## pentahydrite (MgSO4·5H2O), hole carriers
HSE06 with spin–orbit coupling results
remark: The holes are so heavy that they may hop rather than move in bands, which the calculation assumes
Seebeck coefficient (1e+18 cm⁻³ doping, 900 K): 883 uV/K
Seebeck coefficient (1e+19 cm⁻³ doping, 900 K): 684 uV/K
Seebeck coefficient (1e+20 cm⁻³ doping, 900 K): 486 uV/K
Seebeck coefficient (1e+21 cm⁻³ doping, 900 K): 288 uV/K

## cubic CdMg3S4 (P-43m), hole carriers
r2SCAN with spin–orbit coupling results
Seebeck coefficient (1e+18 cm⁻³ doping, 900 K): 826 uV/K
Seebeck coefficient (1e+19 cm⁻³ doping, 900 K): 628 uV/K
Seebeck coefficient (1e+20 cm⁻³ doping, 900 K): 430 uV/K
Seebeck coefficient (1e+21 cm⁻³ doping, 900 K): 235 uV/K

## CsCa(NO2)3 (R3), electrons
HSE06 with spin–orbit coupling results
remark: The electrons are so heavy that they may hop rather than move in bands, which the calculation assumes
Seebeck coefficient (1e+18 cm⁻³ doping, 900 K): -849 uV/K
Seebeck coefficient (1e+19 cm⁻³ doping, 900 K): -651 uV/K
Seebeck coefficient (1e+20 cm⁻³ doping, 900 K): -452 uV/K
Seebeck coefficient (1e+21 cm⁻³ doping, 900 K): -254 uV/K

## AgGa(SeO4)2 (C2/m), electrons
r2SCAN with spin–orbit coupling results
Seebeck coefficient (1e+18 cm⁻³ doping, 900 K): -529 uV/K
Seebeck coefficient (1e+19 cm⁻³ doping, 900 K): -332 uV/K
Seebeck coefficient (1e+20 cm⁻³ doping, 900 K): -152 uV/K

## rhombohedral HgSrO2 (R-3m), electron carriers
HSE06 with spin–orbit coupling results
Seebeck coefficient (1e+18 cm⁻³ doping, 900 K): -758 uV/K
Seebeck coefficient (1e+19 cm⁻³ doping, 900 K): -559 uV/K
Seebeck coefficient (1e+20 cm⁻³ doping, 900 K): -362 uV/K
Seebeck coefficient (1e+21 cm⁻³ doping, 900 K): -174 uV/K

## orthorhombic HgAg2SiS4 (Pmn2_1), hole carriers
r2SCAN with spin–orbit coupling results
remark: The undoped crystal's own electrons and holes change the coefficient by 10 μV/K or more up to 10¹⁸ per cm³ at 900 K, and the second set's often at heavier doping and lower temperature too. Those values hang on the gap, and on giving electrons and holes the same relaxation time. r2SCAN usually makes a gap too narrow. HSE06 gives these bands a gap of 1.65 eV
Seebeck coefficient (1e+18 cm⁻³ doping, 900 K): 547 uV/K
Seebeck coefficient (1e+19 cm⁻³ doping, 900 K): 484 uV/K
Seebeck coefficient (1e+20 cm⁻³ doping, 900 K): 292 uV/K
Seebeck coefficient (1e+21 cm⁻³ doping, 900 K): 128 uV/K

## Li4Sr3Sb4 (Immm), holes
r2SCAN with spin–orbit coupling results
remark: The undoped crystal's own electrons and holes change the coefficient by 10 μV/K or more up to 10²⁰ per cm³ at 300 K, up to 10²¹ at 600 K and up to 10²¹ at 900 K, and the second set's often at heavier doping and lower temperature too. Those values, of which some even have their sign reversed, hang on the overlap, and on giving electrons and holes the same relaxation time. r2SCAN can close a real gap. HSE06 gives these bands no gap
Seebeck coefficient (1e+18 cm⁻³ doping, 900 K): -10 uV/K
Seebeck coefficient (1e+19 cm⁻³ doping, 900 K): -9 uV/K
Seebeck coefficient (1e+20 cm⁻³ doping, 900 K): -2 uV/K
Seebeck coefficient (1e+21 cm⁻³ doping, 900 K): 38 uV/K

## BaZnOTe (P63mc), holes
r2SCAN with spin–orbit coupling results
Seebeck coefficient (1e+18 cm⁻³ doping, 900 K): 561 uV/K
Seebeck coefficient (1e+19 cm⁻³ doping, 900 K): 365 uV/K
Seebeck coefficient (1e+20 cm⁻³ doping, 900 K): 186 uV/K
Seebeck coefficient (1e+21 cm⁻³ doping, 900 K): 78 uV/K

## monoclinic CuBiO2 (P2_1/m), electron carriers
r2SCAN with spin–orbit coupling results
remark: The undoped crystal's own electrons and holes change the coefficient by 10 μV/K or more up to 10¹⁸ per cm³ at 900 K, and the second set's often at heavier doping and lower temperature too. Those values hang on the gap, and on giving electrons and holes the same relaxation time. r2SCAN usually makes a gap too narrow. HSE06 gives these bands a gap of 1.75 eV
Seebeck coefficient (1e+18 cm⁻³ doping, 900 K): -476 uV/K
Seebeck coefficient (1e+19 cm⁻³ doping, 900 K): -357 uV/K
Seebeck coefficient (1e+20 cm⁻³ doping, 900 K): -180 uV/K
Seebeck coefficient (1e+21 cm⁻³ doping, 900 K): -88 uV/K

## IrP2 (P21/c), electrons
r2SCAN with spin–orbit coupling results
remark: The undoped crystal's own electrons and holes change the coefficient by 10 μV/K or more up to 10¹⁸ per cm³ at 600 K and up to 10¹⁹ at 900 K, and the second set's often at heavier doping and lower temperature too. Those values, of which some even have their sign reversed, hang on the gap, and on giving electrons and holes the same relaxation time. r2SCAN usually makes a gap too narrow. HSE06 gives these bands a gap of 1.17 eV
Seebeck coefficient (1e+18 cm⁻³ doping, 900 K): 13 uV/K
Seebeck coefficient (1e+19 cm⁻³ doping, 900 K): -394 uV/K
Seebeck coefficient (1e+20 cm⁻³ doping, 900 K): -242 uV/K
Seebeck coefficient (1e+21 cm⁻³ doping, 900 K): -97 uV/K

## tetragonal Cu2BaSe2 (I4/mmm), electron carriers
r2SCAN with spin–orbit coupling results
remark: The undoped crystal's own electrons and holes change the coefficient by 10 μV/K or more up to 10¹⁸ per cm³ at 600 K and up to 10¹⁹ at 900 K, and the second set's often at heavier doping and lower temperature too. Those values hang on the gap, and on giving electrons and holes the same relaxation time. r2SCAN usually makes a gap too narrow. HSE06 gives these bands a gap of 1.16 eV
Seebeck coefficient (1e+18 cm⁻³ doping, 900 K): -283 uV/K
Seebeck coefficient (1e+19 cm⁻³ doping, 900 K): -344 uV/K
Seebeck coefficient (1e+20 cm⁻³ doping, 900 K): -192 uV/K
Seebeck coefficient (1e+21 cm⁻³ doping, 900 K): -68 uV/K

## ZrZn (Pm-3m), holes
HSE06 with spin–orbit coupling results
Seebeck coefficient (1e+18 cm⁻³ doping, 900 K): 21 uV/K
Seebeck coefficient (1e+19 cm⁻³ doping, 900 K): 22 uV/K
Seebeck coefficient (1e+20 cm⁻³ doping, 900 K): 27 uV/K
Seebeck coefficient (1e+21 cm⁻³ doping, 900 K): 57 uV/K

## C10H26IKN2O6 (P-1), holes
r2SCAN with spin–orbit coupling results
remark: The holes are so heavy that they may hop rather than move in bands, which the calculation assumes
Seebeck coefficient (1e+18 cm⁻³ doping, 900 K): 782 uV/K
Seebeck coefficient (1e+19 cm⁻³ doping, 900 K): 584 uV/K
Seebeck coefficient (1e+20 cm⁻³ doping, 900 K): 385 uV/K
Seebeck coefficient (1e+21 cm⁻³ doping, 900 K): 180 uV/K

## monoclinic SnI2 (C2/m), hole carriers
r2SCAN with spin–orbit coupling results
Seebeck coefficient (1e+18 cm⁻³ doping, 900 K): 684 uV/K
Seebeck coefficient (1e+19 cm⁻³ doping, 900 K): 486 uV/K
Seebeck coefficient (1e+20 cm⁻³ doping, 900 K): 291 uV/K
Seebeck coefficient (1e+21 cm⁻³ doping, 900 K): 106 uV/K

## SnGe2F6 (C2/c), holes
r2SCAN with spin–orbit coupling results
Seebeck coefficient (1e+18 cm⁻³ doping, 900 K): 762 uV/K
Seebeck coefficient (1e+19 cm⁻³ doping, 900 K): 563 uV/K
Seebeck coefficient (1e+20 cm⁻³ doping, 900 K): 365 uV/K
Seebeck coefficient (1e+21 cm⁻³ doping, 900 K): 166 uV/K

## cubic BiTb (Fm-3m), electron carriers
r2SCAN with spin–orbit coupling results
remark: The undoped crystal's own electrons and holes change the coefficient by 10 μV/K or more up to 10²¹ per cm³ at 300 K, up to 10²¹ at 600 K and up to 10²¹ at 900 K, and the second set's often at heavier doping and lower temperature too. Those values hang on the overlap, and on giving electrons and holes the same relaxation time. r2SCAN can close a real gap. In the DFT code and without spin-orbit coupling, HSE06 gives these bands no gap
Seebeck coefficient (1e+18 cm⁻³ doping, 900 K): -18 uV/K
Seebeck coefficient (1e+19 cm⁻³ doping, 900 K): -18 uV/K
Seebeck coefficient (1e+20 cm⁻³ doping, 900 K): -19 uV/K
Seebeck coefficient (1e+21 cm⁻³ doping, 900 K): -25 uV/K

## BaY6Si3B6O24F2 (P3m1), electrons
HSE06 with spin–orbit coupling results
Seebeck coefficient (1e+18 cm⁻³ doping, 900 K): -616 uV/K
Seebeck coefficient (1e+19 cm⁻³ doping, 900 K): -419 uV/K
Seebeck coefficient (1e+20 cm⁻³ doping, 900 K): -226 uV/K
Seebeck coefficient (1e+21 cm⁻³ doping, 900 K): -71 uV/K

## triclinic VSbO2F6 (P-1), hole carriers
HSE06 with spin–orbit coupling results
remark: The holes are so heavy that they may hop rather than move in bands, which the calculation assumes
Seebeck coefficient (1e+18 cm⁻³ doping, 900 K): 788 uV/K
Seebeck coefficient (1e+19 cm⁻³ doping, 900 K): 589 uV/K
Seebeck coefficient (1e+20 cm⁻³ doping, 900 K): 390 uV/K
Seebeck coefficient (1e+21 cm⁻³ doping, 900 K): 185 uV/K

## rhombohedral InScO3 (R-3), electron carriers
HSE06 with spin–orbit coupling results
Seebeck coefficient (1e+18 cm⁻³ doping, 900 K): -534 uV/K
Seebeck coefficient (1e+19 cm⁻³ doping, 900 K): -338 uV/K
Seebeck coefficient (1e+20 cm⁻³ doping, 900 K): -156 uV/K

## beta-MoO3 (P2_1/c), hole carriers
r2SCAN with spin–orbit coupling results
Seebeck coefficient (1e+18 cm⁻³ doping, 900 K): 848 uV/K
Seebeck coefficient (1e+19 cm⁻³ doping, 900 K): 650 uV/K
Seebeck coefficient (1e+20 cm⁻³ doping, 900 K): 451 uV/K
Seebeck coefficient (1e+21 cm⁻³ doping, 900 K): 252 uV/K

## BaAg2TiF8 (P2/m), holes
HSE06 with spin–orbit coupling results
remark: The holes are so heavy that they may hop rather than move in bands, which the calculation assumes
Seebeck coefficient (1e+18 cm⁻³ doping, 900 K): 798 uV/K
Seebeck coefficient (1e+19 cm⁻³ doping, 900 K): 600 uV/K
Seebeck coefficient (1e+20 cm⁻³ doping, 900 K): 400 uV/K
Seebeck coefficient (1e+21 cm⁻³ doping, 900 K): 195 uV/K

## Ag2TiF6 (P-31m), electrons
r2SCAN with spin–orbit coupling results
remark: The electrons are so heavy that they may hop rather than move in bands, which the calculation assumes
Seebeck coefficient (1e+18 cm⁻³ doping, 900 K): -897 uV/K
Seebeck coefficient (1e+19 cm⁻³ doping, 900 K): -699 uV/K
Seebeck coefficient (1e+20 cm⁻³ doping, 900 K): -501 uV/K
Seebeck coefficient (1e+21 cm⁻³ doping, 900 K): -301 uV/K

## Li4Be3(PO4)3Cl (P-43n), electrons
HSE06 with spin–orbit coupling results
Seebeck coefficient (1e+18 cm⁻³ doping, 900 K): -563 uV/K
Seebeck coefficient (1e+19 cm⁻³ doping, 900 K): -366 uV/K
Seebeck coefficient (1e+20 cm⁻³ doping, 900 K): -180 uV/K

## rhombohedral KBrF6 (R-3m), electron carriers
HSE06 with spin–orbit coupling results
Seebeck coefficient (1e+18 cm⁻³ doping, 900 K): -836 uV/K
Seebeck coefficient (1e+19 cm⁻³ doping, 900 K): -638 uV/K
Seebeck coefficient (1e+20 cm⁻³ doping, 900 K): -439 uV/K
Seebeck coefficient (1e+21 cm⁻³ doping, 900 K): -239 uV/K